1. cubic ordered ScSe0.75S0.25 [Pm-3m]: PBE E_f -1.7 eV per atom